At the r2SCAN level, IrRhAl6 (C2/m) shows a density of 6.236 g cm⁻³, a mean nearest-neighbour distance of 2.501 Å, a cell parameter a of 17.15 Å, a lattice constant b of 4.261 Å, a lattice parameter c of 7.379 Å and a conventional-cell β of 115.5 °.

At the HSE06 level, Ti replacing Mn (TiMn) in cubic WMn2 (Fd-3m) (1-in-16 replacement) (remark: doubtful: the cell isn't fully relaxed) shows a D(E) averaged from about 0.4 eV below to about 0.4 eV above EF of 0.825 states/eV per atom.

At the r2SCAN level, Se replacing Al (SeAl) in orthorhombic perovskite ScAlO3 (1-in-8 replacement) shows a total magnetic moment per cell of 1 Bohr magnetons and a max. atomic spin moment ms of 0.298 Bohr magnetons.

According to PBEsol, Cl replacing Br (ClBr) (site 2 of 2) in tetragonal Cs2TaSBr5 (I4mm) (1-in-20 replacement) has an energy of substitution of -0.36 eV.

At the optPBE-vdW level, a (110)-oriented surface of tetragonal CaSn2S3 (I4/mmm) (film 5.7 angstroms in thickness) shows a calculated E_gap of 1.77 eV.

According to PBEsol+DMFT, cubic Mo3Rh (Pm-3n) has a maximum dynamically screened moment of a d shell in the paramagnetic state of 0.141 Bohr magnetons, a largest instantaneous d-electron local moment of 1.782 Bohr magnetons and a quasiparticle mass enhancement of 1.167.

According to r2SCAN+rVV10, a (11-20)-oriented surface of trigonal LiMnIrO6 (P312) (film 10.0 angstroms in thickness) has a max. atomic spin moment ms of 2.593 Bohr magnetons.

According to HISS, a (100)-oriented surface of tetragonal K2HgGeSe4 (I-42m) (film 11.9 angstroms in thickness) has an ionization energy of 6.34 eV.

At the r2SCAN level, triclinic MgZn3Cd6S2Te8 (P1) shows a volume of 30.7 Å³ per atom.

According to HSE06, monoclinic Zr3Nb2N5 (C2/m) has a calculated E_gap of 0.00 eV.

At the SCAN level, trigonal Y4ZrSi3 (P-31m) shows a D(E) averaged from about 0.4 eV below to about 0.4 eV above EF of 0.678 states/eV per atom.

At the rev-vdW-DF2 level, a (110)-oriented surface of tetragonal TaW5Mo4 (P4/mmm) (film 8.9 angstroms in thickness) shows a work function φ of 4.93 eV.

According to r2SCAN+SOC, hexagonal Sc6CuTe2 (P-62m) has a D(E) averaged from about 0.4 eV below to about 0.4 eV above EF of 1.010 states/eV per atom.

At the PBEsol level, the (100) surface of SrNiGe2 (Cmmm) (6.2 Å film) shows a surface formation energy of 0.99 J/m2.

According to r2SCAN, wurtz-stannite Cu2HgSiSe4 has a cell parameter a of 8.034 Å, a lattice constant b of 6.810 Å and a lattice parameter c of 6.588 Å.

At the LDA level, a (100) film of ScHfCu (about 8 Å thick, with Au for the outermost Cu) (remark: doubtful) shows a work function φ of 3.78 eV.